When trigonal ordered K0.5Na0.5CuTe0.5Se0.5 [P3m1] (m/n superlattice, m = 1, n = 1) is calculated with DFT-r2SCAN, the mean atomic volume is 24.1 Å3/atom.